DFT results

crystal & case & functional & remark & result \\
\hline
Si(100)-(2×1), with one H on each dimer atom & etch step (*Si)2SiCl2 + HCl(g) → (*Si)SiCl3 + *SiH (HCl breaking the Si-Si back bond; once the site has reacted with 1 HCl), 1.18 nm² cell & HSE06-D3(BJ)//r2SCAN+rVV10 & not checked against measurements; other bonds change too & reaction energy from the separated reactants to the product 1.04 eV \\
bare Ru(0001) & reaction HfCp(NMe2)3 → C11H22HfN3* + H* (by C-H scission; HfCp(NMe2)3 = (cyclopentadienyl)tris(dimethylamido)hafnium) at a full inhibitor layer of butanethiol (bound by BuSH → C4H9S* + ½ H2; 5.7 per nm²), less one molecule per cell,, 1.57 nm² cell & r2SCAN+rVV10 & not checked against measurements; a product has no bond to the surface, and might desorb & E(adsorbed products) − E(separated reactants) 0.36 eV \\